Se1 Si1 Th1 (Imm2) was studied in hybrid DFT (HSE06), where its calculated bandgap energy equals 0.0 eV.
Within hybrid DFT (HSE06), Be1 Te4 Zn3 (I-42m) is found to have a calculated bandgap energy of 2.7 eV.
Within DD-r²SCANH with spin-orbit coupling, Ba1 C2 O6 Sr1 (P2<sub>1</sub>/m) is found to have a calculated bandgap energy of 8.7 eV.
Within r²SCAN+rVV10, YBiCl6 (R-3) is found to have a calculated bandgap energy of 3.9 eV.
Within TASK, N1 O2 Ti1 Y1 (Cc) is found to have a calculated bandgap energy of 2.3 eV.
Al3 B1 O6 (Cm) was studied in DFT (r2SCAN), where its calculated bandgap energy equals 5.8 eV.
CsRb4F5 (I4/m) was studied in hybrid DFT (HSE06), where its calculated bandgap energy equals 7.2 eV.
Bi1 Cu3 Se4 Tl2 (P2<sub>1</sub>/m) was studied in hybrid DFT (HSE06), where its calculated bandgap energy equals 0.7 eV.
Nd1 Ni1 Si1 (I4<sub>1</sub>md) was studied in DFT (r2SCAN) (remark: 4f levels left out), where its calculated bandgap energy equals 0.0 eV.
K2ZnO2 (Ibam) was studied in hybrid DFT (HSE06), where its calculated bandgap energy equals 3.7 eV.
hexagonal BaH<sub>2</sub> was studied in hybrid DFT (HSE06), where its calculated bandgap energy equals 2.7 eV.
Bi1 Ga1 O6 Sr2 (P2<sub>1</sub>/c) was studied in hybrid DFT (HSE06), where its calculated bandgap energy equals 2.0 eV.
Within r²SCAN+rVV10, P2 Zr1 (Pnma) is found to have a calculated bandgap energy of 0.0 eV.
As1 Ba1 S3 (P2<sub>1</sub>/c) was studied in hybrid DFT (HSE06), where its calculated bandgap energy equals 2.5 eV.
Br1 Lu1 Te1 (Pmmn) was studied in TASK, where its calculated bandgap energy equals 2.4 eV.
Within hybrid DFT (HSE06), SrMg2H6 (P4/mmm) is found to have a calculated bandgap energy of 3.8 eV.